formula; space group; system; measured; method; remark; result
Sc6As3Sb2Bi; C2/m, No. 12; -; -; PET-MAD-S 1.6 (machine-learned potential); -; volume per atom 23 Å³/atom
ordered GeSe0.25Te0.75; Cm, No. 8; neutral point defect Se_Te (site 1 of 2), 24-atom cell, chemical potentials of the pure elements; -; HSE; doubtful: it includes the strain energy of another functional's geometry; E_f -0.1 eV
In5P4As; I-4; (100) surface, 18.7 Å film; -; MS2; -; IP 4.7 eV
CsHSe; R3m; neutral Se vacancy, 36-atom cell, from the pure elements; -; r2SCAN+D3(BJ); doubtful: it includes the strain energy of another functional's geometry; E_f 2.4 eV
Rb2H2SeO2Cl4; Cmc2_1, No. 36; point defect N_O (3-fold site), 1-in-8 replacement; -; r²SCAN; doubtful: the cell's symmetry or starting geometry may have kept it from a lower structure; maximum local spin moment 0.172 Bohr magnetons
magnesium tantalum manganese nitride (Mg4Ta3MnN8); R-3m, No. 166; point defect C_N (next to 3 Mg and 3 Ta), 1-in-16 replacement; -; GGA-PBEsol; -; ΔE_sub 2.3 eV
RbGeO6I; P312; (11-20) surface, 7.6 Å film; -; HSE; -; calculated bandgap 2.8 eV
In3AlAs4; P3m1; -; -; PET-OMAD-S (machine-learned potential); -; formation energy per atom -0.2 eV atom⁻¹
CsIF6; R-3, No. 148; (11-20) surface plane, 8.1 Å thick; -; HSE; -; E_surf 0.0 J/m2
monoclinic Y2O3; C2/m, No. 12; -; Y2O3 (cubic, Ia-3): band gap = 5.6 eV; HISS; -; calculated bandgap 6.4 eV
intermetallic SrZn2; P6_3/mmc, No. 194; (10-10) surface plane, 10.0 Å thick; -; r2SCAN+D3(BJ); -; DOS within ~0.2 eV of EF 0.579 states/eV per atom
Ti4TaNb3C8; C2/m; -; -; GGA-PBEsol; -; DOS within ~0.4 eV of EF 0.306 states/eV per atom
intermetallic TiIr2In; P4/mmm, No. 123; -; -; HSE; doubtful: it includes the strain energy of another functional's geometry; formation energy per atom -0.7 eV atom⁻¹
MgHgS2; Cm; (010) surface, 6.2 Å film; -; sX-LDA; -; electron affinity 4.1 eV
Mg2RhNiSb2; Ibam; (010) surface, 18.6 Å film; -; r²SCAN; -; calculated bandgap 0.0 eV
intermetallic WRu12; Im-3, No. 204; (0 0 1) surface plane, 7.1 Å thick; -; HISS; -; DOS within ~0.2 eV of EF 0.798 states/eV per atom
ordered Cd0.8Hg0.2Se; I-4m2, No. 119; (1 0 0) surface plane, 8.6 Å thick; -; r2SCAN+D3(BJ); -; calculated min. direct gap 1.460 eV
ordered Ga0.6Al0.4P0.4Sb0.6; Cm, No. 8; (0 1 0) surface plane, 4.1 Å thick; -; PBEsol+D3(BJ); -; IP 5.1 eV
Co3Ga2Al2; R-3m; -; -; r²SCAN; -; formation energy per atom -0.3 eV atom⁻¹
ordered Sr0.5Ca0.5B2C2; I422, No. 97; -; -; LDA; -; reciprocal of the direction-averaged inverse hole effective mass 0.485 mₑ
silver thallium chromium chloride (AgTl2CrCl6); C2/m, No. 12; -; -; SCAN0; -; "calculated largest eigenvalue gap in the neighborhood of the Fermi level 4.121 eV; calculated energy separation between the highest filled and lowest empty states 4.121 eV; maximum local spin moment 3.000 Bohr magnetons"
intermetallic TaNbCo5Ni; P4/mmm, No. 123; -; -; r²SCAN; -; "unit-cell parameter a 3.630 Å; c 7.115 Å"
CdSiAsP; I212121; -; -; r2SCAN+D4; -; reciprocal of the direction-averaged inverse hole effective mass 0.237 mₑ
intermetallic MgLaSc2Pd4; R-3m, No. 166; -; -; BEEF-vdW; doubtful: it includes the strain energy of another functional's geometry; formation energy per atom -0.8 eV atom⁻¹